KSbSe2 (P-1, No. 2) / r²SCAN+rVV10 / E_coh: 3.09 eV per atom
KTP-type TlTiO5P / r²SCAN+rVV10 / E_coh: 5.74 eV per atom
TiCo2Si (Fm-3m, No. 225), single point on the r2SCAN geometry / RPA / E_coh: 4.92 eV per atom
K3SbS4 (Cmc2_1, No. 36) / r²SCAN+rVV10 / E_coh: 3.31 eV per atom
CuSO4 (Pnma, No. 62) / r2SCAN / E_coh: 4.25 eV per atom [measured: cohesive energy 2385.2 kJ/mol (standard enthalpy of atomisation at 298 K)]
cubic FeS2, single point on the r2SCAN geometry / RPA / E_coh: 3.80 eV per atom [measured: cohesive energy 1152.1 kJ/mol, or 3.9802 eV per atom (standard enthalpy of atomisation at 298 K)]
AlHfAu2 (Fm-3m, No. 225), single point on the r2SCAN geometry / RPA / E_coh: 4.51 eV per atom
Pd2HfGa (Fm-3m) / r2SCAN / E_coh: 5.12 eV per atom
kesterite ZnCu2GeS4 (I-4, No. 82) / r²SCAN+rVV10 / E_coh: 3.86 eV per atom
CaTa2O6 (Pnma) / r2SCAN / E_coh: 7.18 eV per atom
Cr2CdS4 thiospinel / r2SCAN / E_coh: 3.85 eV per atom
alpha-AlTi3C2 / r2SCAN / E_coh: 6.36 eV per atom